First-principles data

With HSE, we obtain for H_i in amorphous InGaZnO4 with a low mass density of 4.75 g/cm³ (mean over samples) (remark: a learned potential made the glass; not checked against measurements; the RPA puts such levels lower in energy) a (+1/-1) transition level below the conduction band minimum (most stable site for each charge state, hydride only for charge -1) of -0.56 eV and a (+1/-1) charge transition level below the conduction band minimum, between the most stable site of each charge state of -0.23 eV.